Computed values

formula; space group; case; theory; remark; result
InGaZnO₄; P2/m; Li_Zn-Hᵢ complex, Ga and Zn ordered in rows, charge +1, spin 1/2, about C1 symmetry, nucleus: O with 2 Ga at 1.91 to 2.11 Å and 2 Zn at 1.97 to 2.02 Å, 2.65 Å from the atom with the most spin; DD-PBE0 on HSE06 geometries; -; "isotropic ¹⁷O hyperfine coupling a -7.96 MHz; axial ¹⁷O hyperfine coupling b (A∥ = a + 2b) -10.3 MHz; quadrupole coupling eQVzz/h of ¹⁷O -2.34 MHz; net spin on the atom (in its Voronoi cell) 0.056 electrons"
aqueous reaction H2O + [SiH(OH)(BH3)(SiH3)]⁻ → [Si(OH)2(BH3)(SiH3)]⁻ + H2; -; non-ionized species at 1 mol·L⁻¹ in pure water, solvent not modeled explicitly; DLPNO-CCSD(T)/CBS//B3LYP-D4 plus ωB97M-V/SMD solvation; checked against only a few measurements; Gibbs energy of reaction at 25 °C -72.8 kJ/mol
aqueous NH₂OH + Mo(O)₂(OH)(OMo(O)₂(OH)) reaction that gives Mo(O)₂(OH)(ONH₂) + Mo(O)₂(OH)₂; -; non-ionized species at 1 mol·L⁻¹ in pure water, solvent not modeled explicitly; DLPNO-CCSD(T)/CBS//B3LYP-D4 plus ωB97M-V/SMD solvation; checked against only a few measurements; Gibbs energy of reaction at 25 °C -16.1 kJ/mol
clean CoSi₂(111) surface with Si–Co–Si trilayer termination; -; "surface Si atom (bonded to 3 Co and 3 Si, and to F of the adsorbate; level with the adsorbate-free surface's top heavy atom; one of 3 alike) beside reacted WF6 (split into F5W (on Co and Si) and F (on Si)), surface concentration Γ = 0.91 nm⁻²"; r2SCAN+rVV10; other products may be lower; "shortest bond length Si-Co 2.24 Å; longest bond length Si-Co 2.29 Å; shortest bond length Si-Si 2.53 Å; longest bond length Si-Si 2.60 Å; bond length Si-F (to the adsorbate) 1.68 Å"
HfZrO₄; Cmmm; Asᵢ defect, chemical potentials referenced to the elemental phases; rev-vdW-DF2 with HSE06 band edges; "a lower state may be missing; the guest may have taken a host atom's site; not checked against measurements"; "formation energy with Fermi level in mid gap 3.46 eV; most stable charge with Fermi level in mid gap 3 e"
an isolated pair of neutral Na and Ti atoms; -; lowest electronic state found, head-on collision, by centre-of-mass energy; scalar-relativistic CCSD(T); not checked against measurements; "distance of closest approach (at 10 eV) 1.443 Å; distance of closest approach (at 30 eV) 1.172 Å; distance of closest approach (at 100 eV) 0.861 Å; distance of closest approach (at 300 eV) 0.607 Å; distance of closest approach (at 1000 eV) 0.4104 Å; distance of closest approach (at 3000 eV) 0.254 Å"
bare Rh(111); -; "N atom (bonded to 2 C and Si, and to Rh of the surface; one of 2 alike) of intact adsorbed SiMe2(NMe2)2, coverage 1.01 per nm²"; r2SCAN on r2SCAN+rVV10 geometries; -; "Bader charge of N (ground state) -1.40 e; Bader charge of N (with the core hole, counting its charge) -1.29 e; adsorbate's gain of Bader electrons with the core hole (which overstates the charge transfer) 0.51"
3C-SiC (space group F-43m) doped with 3.0×10²¹ cm⁻³ As occupying 6.25% of the C sites; -; periodic neutral impurities, r2SCAN lattice of the undoped host, spin-orbit coupling neglected; HSE06 on r2SCAN geometries; not checked against measurements; "band velocity relative to the undoped band's (corrected for the array's band folding, at the Fermi surface) 1.06; spectral weight kept by the unfolded band (at the Fermi surface) 81 %; share of the band on As (at the Fermi surface) 5.1 %; share of the band on the replaced atom before doping (at the Fermi surface) 1.5 %"
alpha-Al₂O₃; -; Ir_Al defect, spin magnetic moments of 2 and 1 μB in charge states +2 and +1, respectively; HISS + one-dimensional multiphonon theory with HSE06 coupling; "from an extrapolated curve; such values missed their lab check badly, and real capture can be far faster"; direct multiphonon capture cross-section at 300 K (hole capture at charge +1) 1.5e-19 cm²
gas-phase reaction HfCpCl3 + Si(OOH)(OSiH3)3 → Hf(OOSi(OSiH3)3)CpCl2 + HCl; -; "second reactant: a molecular model of a hydroperoxide; surface modeled: silica"; r2SCAN-D4//ωB97X-D3(BJ); "not checked against measurements; the saddle lies below the separated products; another of the model's groups binds in the highest saddle, which may lie too low"; activation enthalpy at 298 K (from separated reactants, singlet path) -25.2 kJ/mol
TS1 structure for attack of NH₃ on Si(OSiH₃)₂F-OSiH₃ (a molecular model of SiO₂) leading to Si–O cleavage in water; -; "3 further explicit waters, etchant at 1 mol/L, associative path; at this point: Si-N forms"; ωB97M-V/SMD//B3LYP-D4; -; "Si-O Wiberg bond order (bond to the leaving group) 0.70; intrinsic atomic orbital charge on the central Si 1.94 e; intrinsic atomic orbital charge on the leaving O -1.00 e; Si-N Wiberg bond order (forming bond) 0.18"
layer of atomic N on the Al-terminated RuAl(100) surface; -; θ_N = 9.8 atoms/nm²; rev-vdW-DF2; this method missed its lab check on pure metals; mean adsorption energy per N atom (N taken from gaseous NH3 minus 3/2 H2, negative if exothermic) 0.09 eV